formula & case & functional & remark & result \\
\hline
Si(001) 2x1 (rest of the surface covered with Cl) & reaction SiH3Cl(g) → SiH3* + Cl* (dissociative adsorption) at the two atoms of one dimer (bare Si and bare Si), 2.36 nm² cell & r2SCAN+rVV10 & not checked against measurements & pre-reaction adsorption energy (negative = energetically favorable) -0.68 eV; E(product) − E(separated reactants) -2.42 eV \\
α-cristobalite SiO$_{2}$(101) with a single-silanol density of 4.9 × 10^14 cm⁻² & etch step (*O)3Si(OH) + HCl(g) → (*O)2SiCl(OH) + *OH (HCl breaking the Si-O back bond), 1.63 nm² cell & RPBE//r2SCAN+rVV10 & not checked against measurements & adsorption energy of the reactant in the initial state, negative when bound -0.13 eV; energy of the product relative to the separated reactants 1.42 eV; reaction energy from the separated reactants to the product, at the best site found 0.43 eV \\